DFT results

Crystal; Case; Theory; Remark; Energy required for desorption of the etch product [eV]
SrF2(111) facet; reaction Sr(acac)2* → Sr vacancy + Sr(acac)2(g) at a top Sr atom (originally bonded to 7 F), 1.29 nm² cell; r2SCAN+rVV10; "not checked against measurements; crowded by its periodic images"; 5.20
F-covered bixbyite In2O3(111) with 3.4 F atoms per nm²; reaction In(NMe2)2* + F* → In vacancy + InF(NMe2)2(g) at a top In atom (originally bonded to 3 O and 3 F), 1.78 nm² cell; rev-vdW-DF2//r2SCAN+rVV10; "not checked against measurements; a state may be metastable"; 4.56
amorphous AlF3; reaction AlI* + 2 F* → Al vacancy + AlF2I(g) at a top Al atom (originally bonded to 5 F), 1.39 nm² cell; rev-vdW-DF2//r2SCAN+rVV10; "not checked against measurements; one site of one small amorphous model"; 3.53
unmodified α-Al2O3(0001) surface; reaction Al(CH3COO)3* + 3 H* (on O) → Al vacancy holding 3 H + Al(CH3COO)3(g) at a top Al atom (originally bonded to 3 O), 1.37 nm² cell; ωB97M-V//r2SCAN+rVV10; "not checked against measurements; a state may be metastable"; 6.19
HfF4(100) with one added HfF4 unit; reaction HfBr2* + 2 F* → HfF2Br2(g) at the added Hf atom (originally bonded to 6 F), 1.52 nm² cell; rev-vdW-DF2//r2SCAN+rVV10; not checked against measurements; 1.28
LaF3(0001) facet; reaction La(acnac)* + 2 F* → La vacancy + LaF2(acnac)(g) (acnac = 4-iminopent-2-en-2-olate) at a top La atom (originally bonded to 9 F), 1.33 nm² cell; ωB97M-V//r2SCAN+rVV10; not checked against measurements; 6.27
Cl-covered monoclinic HfO2(-111), 9.2 Cl atoms/nm²; reaction Hf(acac)2* + 2 Cl* → Hf vacancy + HfCl2(acac)2(g) at a top Hf atom (originally bonded to 4 O and 3 Cl), 1.31 nm² cell; r2SCAN+rVV10; "not checked against measurements; includes the strain of a crowded layer; may include a rearrangement of the surface"; 1.98
adsorbate-free MgO(100); reaction Mg(HCOO)2* + 2 H* (on O) → Mg vacancy holding 2 H + Mg(HCOO)2(g) at a top Mg atom (originally bonded to 5 O), 1.41 nm² cell; ωB97M-V//r2SCAN+rVV10; "not checked against measurements; a state may be metastable"; 3.09
β-ZrF4(100) with one added ZrF4 unit; reaction Zr(acac)2* + 2 F* → ZrF2(acac)2(g) at the added Zr atom (originally bonded to 6 F), 1.54 nm² cell; rev-vdW-DF2//r2SCAN+rVV10; not checked against measurements; 2.27
fluorinated β-Ga2O3(010) with 11.6×10¹⁴ F/cm²; reaction Ga(acac)* + 2 F* → Ga vacancy + GaF2(acac)(g) at a top Ga atom (originally bonded to 3 F and 2 O), 1.37 nm² cell; ωB97M-V//r2SCAN+rVV10; "not checked against measurements; the surface is metastable, as it has a lower form"; 4.91
glassy AlOF; reaction Al(CH3)3* → Al vacancy + Al(CH3)3(g) at a top Al atom (originally bonded to 4 F and 2 O), in a rebuilt form of the surface, 1.39 nm² cell; r2SCAN+rVV10; "not checked against measurements; a state may be metastable; one site of one small amorphous model"; 2.30
ScF3(100) at its fivefold site; reaction Sc(HCOO)2* + F* → Sc vacancy + ScF(HCOO)2(g) at a top Sc atom (originally bonded to 5 F), 1.62 nm² cell; rev-vdW-DF2//r2SCAN+rVV10; "not checked against measurements; a state may be metastable; the vacancy's form may be peculiar to r2SCAN+rVV10"; 5.32